Simulation summary

Within r2SCAN+rVV10, the etch step (*Si)3Si• + BCl3(g) → (*Si)3SiCl + BCl2(g) (the dangling bond taking Cl from BCl3) on Si(111) covered by 1 ML F (one per top Si atom) (simulation cell with a 1.15 nm² cross-section parallel to the surface) (remark: not checked against measurements) is found to have an adsorption energy before reaction (negative if bound) of -0.29 eV, a reaction energy (from the separated reactants to the separated products) of 0.85 eV, a reaction energy (from the separated reactants to the adsorbed products, before desorption) of 0.65 eV and a desorption energy of the gaseous product of 0.20 eV.

A Mg interstitial defect in A-type lanthanum sesquioxide was studied in hybrid DFT (HSE06) (remark: this charge state isn't settled), where its distance from the Mg atom to its nearest neighbour, O (charge +2) equals 2.21 Å and its distance from the Mg atom to its nearest neighbour, O (charge 0) equals 1.97 Å.

an isolated pair of neutral Y and Rh atoms (lowest electronic state found, head-on collision, by centre-of-mass energy) was studied in scalar-relativistic LDA (remark: not checked against measurements), where its distance of closest approach (at 1 eV) equals 1.596 Å, its distance of closest approach (at 3 eV) equals 1.560 Å, its distance of closest approach (at 10 eV) equals 1.470 Å, its distance of closest approach (at 30 eV) equals 1.325 Å, its distance of closest approach (at 100 eV) equals 1.111 Å and its distance of closest approach (at 300 eV) equals 0.902 Å.

The reaction H2O → OH* + H* (dissociative adsorption) on clean (0001) surface of Ru (cell cross-section 1.01 nm² parallel to the surface) was studied in transition-state theory on r2SCAN+rVV10 (remark: this method missed its lab check on barriers), where its log10 of the rate of crossing the barrier in s⁻¹ (from the gas at 1 Torr, per free site, 100 °C) equals 2.6, its log10 of the rate of crossing the barrier in s⁻¹ (from the gas at 1 Torr, per free site, 200 °C) equals 2.6, its log10 of the rate of crossing the barrier in s⁻¹ (from the gas at 1 Torr, per free site, 300 °C) equals 2.6, its log10 of the rate of crossing the barrier in s⁻¹ (from the gas at 1 Torr, per free site, 400 °C) equals 2.7, its log10 of the rate constant of crossing the barrier in s⁻¹ (from the adsorbed state, 100 °C) equals 3.4 and its log10 of the rate constant of crossing the barrier in s⁻¹ (from the adsorbed state, 200 °C) equals 5.3.

the reaction SiHCl2* → SiCl2* + H* on Si-terminated PtSi(011) (axes b < a < c) was studied in harmonic transition-state theory on r2SCAN+rVV10//rev-vdW-DF2 (remark: the same calculation in rev-vdW-DF2 missed its lab check on barriers), where its log10 of the forward rate constant in s⁻¹ (200 °C) equals 6.5, its log10 of the forward rate constant in s⁻¹ (300 °C) equals 7.6, its log10 of the forward rate constant in s⁻¹ (400 °C) equals 8.4 and its log10 of the backward rate constant in s⁻¹ (300 °C, per site at unit coverages) equals 5.0.

a free-standing (001) slab of antipolar orthorhombic (Pbca) HfO$_{2}$ with 2 cation layers (indices in the a, b, c = 10.0, 5.2, 5.0 Å setting, adsorbate-free) was studied in one-shot HSE06 on r2SCAN+rVV10 orbitals and geometries (remark: not checked against measurements), where its energy of the crystal that it was cut from relative to the bulk monoclinic (P21/c) phase equals 56.9 meV per cation.

Within RPBE-D3//r2SCAN+rVV10, CoCp2 adsorbed on amorphous Si3N4 with 4.3 NH2 and 4.3 NH per nm² (coverage 0.86 per nm², intact) (remark: not checked against measurements; one small patch, and a learned potential made the glass; the surface is metastable, as it has a lower form) is found to have an adsorption energy (negative if bound) of -0.74 eV.

Within r2SCAN+rVV10, the removal of one surface atom as AlCl(g) on initially clean Al(111) after adsorption of 4.8 Cl atoms per nm² (simulation cell with a 0.83 nm² cross-section parallel to the surface) (remark: not checked against measurements; a rebuilt layer, which a real surface needn't reach; an upper bound) is found to have a removal energy (at the easiest site found, with any ligands taken from the surface) of 2.65 eV.

Within r2SCAN-D4//PBE0-D3(BJ), the gas-phase reaction GeFCl3 → GeFCl2 + Cl is found to have a bond dissociation enthalpy at 298 K of 368.5 kJ/mol.

Within HSE06 ΔSCF on r2SCAN+rVV10 geometries, a Cl atom (bonded to Ta; Cl-Ta 2.32 Å) of intact adsorbed TaCl5 on clean surface of InGaZnO$_{4}$ in the amorphous phase (areal coverage of 0.86 per square nanometer) (remark: not checked against measurements; one small patch, and a learned potential made the glass; partly dissociated, with a bond stretched by over 18%; a bond of the surface opens) is found to have a core-level Cl 2p3/2 binding-energy shift (relative to Cl bonded to Ta in gaseous TaCl5, 2.27 Å from its heavy neighbour) of -1.68 eV.

the gas-phase dissociative electron attachment e⁻ + B(OH) → B⁻ + OH was studied in CCSD(T)//ωB97X-D3(BJ) (remark: not checked against measurements), where its thermochemical threshold energy at 0 K equals 6.43 eV.

An O atom (neighbours Ga at 1.83 Å (which has 3 O), Ga at 1.94 Å (4 O), Zn at 2.07 Å (4 O); 1.97 Å from the defect) at an O vacancy holding one H (charge +1; as H on metal; the missing O was bonded to 3 Ga; nearest metals Ga at 1.7 Å, Ga at 1.9 Å, Ga at 2.0 Å, Zn at 3.5 Å and Zn at 3.5 Å) in amorphous oxide with a metal composition of In:Ga:Zn = 1:3:2 was studied in LAK ΔSCF on r2SCAN geometries (remark: not checked against measurements; a learned potential made the glass; without the cell's charged background, about 0.2 eV higher per unit of positive charge), where its core-level O 1s binding-energy shift (relative to its element's mean in the defect-free film) equals 0.20 eV.

the bond scission of adsorbed CHCH$_{2}$CCCHCHC that gives CHCHCCCHCHC* and H* on iridium (211) was studied in r2SCAN+rVV10//rev-vdW-DF2 (remark: the same calculation in rev-vdW-DF2 missed its lab check), where its activation barrier from the adsorbed reactant equals 0.85 eV.

Within DFT (r2SCAN), the complex formed by Cl substituting for C and a H interstitial defect in 4H-carborundum in P6$_{3}$mc (4H polytype, charge 0, Cs symmetry, local vibrational mode: the highest of 3, mainly a stretch of Si-H) is found to have a harmonic wavenumber of 2236 cm-1 and a harmonic wavenumber (D in place of the defect's H) of 1601 cm-1.

a free-standing (01-12) film of 8 cation layers cut from α (corundum, R-3c) Al2O3 (indexed on a 4.8 × 4.8 × 13.0 Å cell, with 3 H2O taken up on each face per 24 Å² cell) was studied in PBEsol on r2SCAN+rVV10 geometries (remark: the same calculation in r2SCAN+rVV10 missed its lab check), where its surface energy (mean of both faces, relative to the crystal and free H2O at 0 K) equals -0.75 J/m² and its energy change from the bare film (per H2O taken up, negative if favorable) equals -1.308 eV.

gas-phase negative ion formation via e⁻ + CF$_{3}$Br → CF$_{2}$Br + F⁻ was studied in CCSD(T)//ωB97X-D3(BJ) (remark: not checked against measurements), where its thermochemical threshold energy at 0 K equals 1.86 eV.

Within RPBE//rev-vdW-DF2, dissociation of adsorbed SiHCl into SiH* and Cl* on Si-terminated Mo$_{3}$Si(110) (remark: not checked against measurements) is found to have a reaction energy (each species adsorbed separately) of 0.23 eV.

the gas-phase dissociative ionization e⁻ + Ti(NMe2)4 → Ti(NMe2)3 + NMe2⁺ + 2 e⁻ was studied in B2GP-PLYP-D3(BJ)//ωB97X-D3(BJ) (remark: not checked against measurements; a ground state's spin is unsure; the ion is taken intact, though it has a lower isomer), where its thermochemical threshold energy at 0 K equals 12.45 eV.

Within scalar-relativistic r2SCAN, an isolated Pd⁰–Hg⁰ atom pair (unrestricted formalism, lowest electronic state obtained) is found to have an expectation value of S² (0.9 Å apart) of 0.00, an expectation value of S² (1 Å apart) of 2.28, an expectation value of S² (1.1 Å apart) of 6.01, an expectation value of S² (1.2 Å apart) of 2.33, an expectation value of S² (1.3 Å apart) of 0.00 and an expectation value of S² (1.4 Å apart) of 0.00.

Within transition-state theory on r2SCAN+rVV10, the reaction O-TaCl4* + SiH4 → O-TaHCl3* + SiH3Cl (ligand swap with a co-reactant; following O-H* + TaCl5 → O-TaCl4* + HCl; the grafted Ta is bonded to one O and one OH of the surface) on α-cristobalite SiO$_{2}$(101) with single silanols (one OH per surface Si) at 4.9 per nm² (cell cross-section 1.63 nm² parallel to the surface) (remark: not checked against measurements) is found to have a log10 of the rate constant of crossing the barrier in s⁻¹ (from the adsorbed state, 300 °C) of 2.7 and a log10 of the rate constant of crossing the barrier in s⁻¹ (from the adsorbed state, 400 °C) of 4.0.

Within r2SCAN+rVV10, a free-standing (110) film of 4 cation layers cut from rutile (P42/mnm) GeO2 (2×1 cell, with 2 H2O taken up on each face per 36 Å² cell) (remark: not checked against measurements) is found to have a surface stress along the cell's 5.75 Å edge (positive if tensile) of -0.21 N/m, a surface stress perpendicular to the cell's 5.75 Å edge (positive if tensile) of 1.75 N/m and a magnitude of the shear surface stress along the cell's 5.75 Å edge of 0.09 N/m.

Within DFT (r2SCAN), a freestanding nanowire (growth direction [110], diameter 0.86 nm) of NiAl (nickel monoaluminide) in Pm-3m (20 atoms per unit cell, composition Al$_{10}$Ni$_{10}$, T = 300 K, transport along the wire axis) (remark: not checked against measurements) is found to have a ballistic conductance of 5.26 G₀, a ballistic conductance per cross-sectional area of 0.703 ×10¹⁵ S/m², a ratio to the bulk's ballistic conductance per area of 0.684 and a ratio to the bulk's conductivity (at the same constant relaxation time) of 0.395.

Within rev-vdW-DF2, atomic H adsorbed on bare Pt(111) (coverage 0.94 per nm²) (remark: the same calculation in r2SCAN+rVV10 missed its lab check) is found to have an adsorption energy (negative if bound) of -2.89 eV and an adsorption energy (against half a free H2 molecule) of -0.46 eV.

Within DFT (r2SCAN), the N_i–P_Cu defect pair in Cu (copper) in Fm-3m (periodic simulation cell of 108 sites) is found to have a N-P distance (in the most stable configuration found) of 1.67 Å.

Within DFT (PBEsol), wurtzite AlN with In on 16.7% of the cation sites, with the dopants filling adjacent basal planes in turn (stress-free, Al40In8N48 cell, lowest unconstrained path found for polarization reversal in 48 formula units) (remark: not checked against measurements) is found to have a switching barrier of 95.2 meV per formula unit.

Within r2SCAN on r2SCAN+rVV10 geometries, the reaction Si-C + H2O → Si-OH + H-C of one molecule with one Si-C bond in amorphous organosilica (SiCOH) with a quarter of its siloxane linkages replaced by Si-CH$_{2}$-Si (represented by Si$_{32}$C$_{16}$O$_{48}$H$_{32}$) (typical-bond average, N = 3) (remark: barely checked against measurements; the glass is a bond-switching model; probably about 0.2 eV too low, to judge by coupled cluster on molecules) is found to have a transition-state energy (relative to the free gas and the empty glass) of 2.06 eV and an activation barrier (from the molecule's lowest state beside the bond) of 2.37 eV.

Within r2SCAN+rVV10, a shorted capacitor of wurtzite Al0.67Sc0.33N (0001) between Mo(110) electrodes (8 cation planes thick, ordered alloy with zigzag chains of the rarer cation, bcc Mo strained to fit the film, abrupt single-domain model, with 1 N added for each outermost cation at its top interface, polarized toward the top interface) (remark: the same calculation in HSE06 missed its lab check) is found to have an electron barrier (interface that the polarization points away from) of 1.12 eV, an electron barrier (interface that the polarization points toward) of 2.06 eV, a hole barrier (interface that the polarization points away from) of 2.28 eV and a hole barrier (interface that the polarization points toward) of 1.35 eV.

Within optB88-vdW on rev-vdW-DF2 geometries, an ordered monolayer of the phosphonic acid C18H39O3P (R-PO(OH)2 → RPO3H* + H*, R = octadecyl, H* on a surface anion) on WO$_{3}$(001) (monoclinic, clean surface) (packing density 3.69 molecules/nm², 2 per supercell) (remark: not checked against measurements; protons moved, so the layer isn't quite the equation's product) is found to have a reaction energy per molecule (from the uncoated surface and the gas, negative if favourable) of -4.10 eV.

Within DFT (PBEsol), HfCuSi$_{2}$ in P4/nmm (structure optimized with r2SCAN) is found to have a mean Fermi velocity of 5.88 ×10⁵ m/s.

Within binary-encounter-Bethe (BEB) theory on Hartree-Fock orbitals with an ωB97M-V threshold, gaseous ZrEt (name: ethylzirconium) (remark: not checked against measurements; Hartree-Fock's electronic state may differ from DFT's; a ground state's spin is unsure) is found to have a total electron-impact ionization cross section at 50 eV of 12.1 Å², a total electron-impact ionization cross section at 70 eV of 12.1 Å², a total electron-impact ionization cross section at 100 eV of 11.3 Å², a total electron-impact ionization cross section at 200 eV of 8.51 Å², a total electron-impact ionization cross section at 500 eV of 4.83 Å² and a total electron-impact ionization cross section at 1000 eV of 2.90 Å².

Within B2GP-PLYP-D3(BJ)//ωB97X-D3(BJ), gaseous PO2(OH) (name: hydroxodioxophosphorus) (remark: not checked against measurements) is found to have a vertical ionization energy of 12.57 eV, an adiabatic ionization energy of 12.03 eV, a vertical electron affinity of 0.29 eV, an adiabatic electron affinity of 1.33 eV and an anion vertical detachment energy of 2.61 eV.

Within hybrid DFT (HSE06), O vacancy with 2 added F atoms near the amorphous HfO$_{2}$/amorphous InGaZnO$_{4}$ interface (in the amorphous InGaZnO$_{4}$, 2.4 Å away from interface 1) (remark: one site in one model; includes a wider rearrangement of the stack; a lower structure may be missing; not checked against measurements) is found to have a binding energy (positive if bound) relative to 2 separate atoms of interstitial F 5.0 Å into the amorphous InGaZnO4 (Fermi level at the VBM of amorphous InGaZnO4) of 1.50 eV, a binding energy (positive if bound) relative to 2 separate atoms of interstitial F 5.0 Å into the amorphous InGaZnO4 (Fermi level at mid-gap of amorphous InGaZnO4) of 1.50 eV and a binding energy (positive if bound) relative to 2 separate atoms of interstitial F 5.0 Å into the amorphous InGaZnO4 (Fermi level at the CBM of amorphous InGaZnO4) of 1.50 eV.